We ran rev-vdW-DF2 on CH3OH adsorbed on the Ru(10-15) surface with 1.8 preadsorbed EtCp ligands per nm² (supercell area of 1.69 nm²) and found that its shortest bond from adsorbate O to surface Ru is 2.27 Å, its C-H bond length within the adsorbate is 1.10 Å, its C-O bond length within the adsorbate is 1.44 Å and its O-H bond length within the adsorbate is 1.00 Å.